[vdW-DF3-opt2] ZrNbGa (P4/nmm): density of states within about 0.4 eV of the Fermi level = 0.829 states/eV per atom